First-principles data

crystal, method, interfacial separation [Å]
Rh(001) on BeO(11−20) (wurtzite structure), r2SCAN+rVV10, 2.14